First-principles data

compound; space group; method; remark; calculated band gap narrowing due to unoccupied surface states [eV]; calculated intrusion of filled surface bands into the bulk gap [eV]; calculated energy range of the band gap covered by surface states [eV]
rhombohedral ordered Hg0.5Cd0.5Se0.5S0.5; No. 160; a search for surface states (r²SCAN+rVV10); "may differ on a face or cut of like energy; a narrow gap among heavy atoms, without spin-orbit coupling"; 0.00; 0.00; 0.00